Calculations on a C atom (in C4F5; bonded to F and 2 C) of reacted hexafluorobutadiene (split into C5H3F5 (with CH3 from the slab, with no bond to the surface) and F (on Si)) on amorphous SiO2 with 4.1 Si-CH3 groups/nm² (coverage 0.69 per nm²) with r2SCAN ΔSCF on r2SCAN+rVV10 geometries (remark: its lab check passed, but had no case like this; one small patch, and a learned potential made the glass; other products may be lower) yield a C 1s BE (vs. E_vac of the adsorbate-free surface, one-point calibration to experiment) of 293.70 eV.